{"compound": "the reaction HCOOH* → CHOH* + O* on Ir(111) precovered with 2.5 Me-amd per nm²", "system": "1.61 nm² cell, Me-amd: N,N'-dimethylacetamidinate", "method": "rev-vdW-DF2", "remark": "this method missed its lab check on clean surfaces' barriers", "activation barrier relative to the adsorbed reactant [eV]": 0.97, "reverse activation barrier from the separately adsorbed products [eV]": 0.56}